DFT results

With r2SCAN+rVV10, we obtain for TiO(SeO$_3$) [P2$_1$/c] (window: 700 1400) a position of the strongest Raman peak between 700 and 1400 cm⁻¹ of 851 cm⁻¹, an absolute Raman efficiency of the dominant line in the 700–1400 cm⁻¹ window of 117.3 10⁻⁹ per cm and steradian, a Raman efficiency summed over all non-longitudinal modes between 700 and 1400 cm⁻¹ of 147.3 10⁻⁹ per cm and steradian, an area of the dominant Raman band in the 700–1400 cm⁻¹ window normalised to the whole-spectrum area of 2 % and a frequency of the highest optical mode at q = 0 neglecting LO–TO splitting of 896 cm⁻¹.
Calculations on Si$_4$CH$_3$Cl [P3] with HSE06+D3 yield an average volume per atom of 15.4 Å³/atom.
Calculations on TlNbI$_6$ [R$\bar{3}$] with r2SCAN+rVV10 yield a static dielectric constant κ of 42.0.
Calculations on CsSnIBr$_2$ [P4/mbm] with r2SCAN+rVV10 yield a hole effective mass in the heaviest direction of 0.15 m₀, a VB1–VB2 splitting at the VBM of 1.58 eV, a smallest vertical gap to the next band up among states near the conduction band edge of 0.39 eV, a closest approach in energy of the top valence band to the next lower band around the VBM of 1.46 eV, a magnitude of the exchange splitting of the conduction band edge of 0.00 eV and an abs(E$_v$↑ − E$_v$↓) of 0.00 eV.
With r2SCAN meta-GGA, we obtain for Rb$_2$Be$_2$Si$_2$O$_7$ [Pnn2] a static dielectric constant κ of 5.9.
With r2SCAN meta-GGA, we obtain for Rb$_3$GeF$_7$ [P4/mbm] a magnetic moment per atom of 0.00 μ_B/atom.
With r2SCAN+rVV10, we obtain for KICl2 [P4/mmm] (remark: without LO-TO splitting) a highest optical phonon frequency at Γ of 280 cm⁻¹.
Calculations on SnGeTe$_2$ [R3m] with r2SCAN+rVV10 yield a static dielectric constant κ of 29.7.
With PBEsol, Reuss's bound at 300 K, we obtain for Al$_4$CS$_4$ [I$\bar{4}$] a B$_R$ (300 K, PBEsol) of 63.8 GPa.
With DD-RSH-CAM with spin-orbit coupling, we obtain for Sn$_3$S$_2$Br$_2$ [C2/m] a calculated energy gap of 1.45 eV.
Calculations on HgZn$_3$Se$_4$ [I$\bar{4}$2m] with HSE06 hybrid DFT yield a calculated energy gap of 1.62 eV.
With DFT (PBEsol), we obtain for La$_2$C$_2$Te [P3$_1$21] an average volume per atom of 22.7 Å³/atom.
With DFT (PBEsol), we obtain for BaRh$_2$B$_2$ [I4/mmm] a magnetic moment per atom of 0.00 μ_B/atom.
With linear response in PBEsol, we obtain for Hf$_2$TcH [I$\bar{4}$m2] a λ$_e$-ph of 0.46.
Calculations on Ho2AlSi2 [Immm] with r2SCAN meta-GGA yield an avg. screening shift (Al 2p3/2) of 0.09 eV.
With HSE06+D3, we obtain for ScI3 [R-3] a calculated energy gap of 2.87 eV.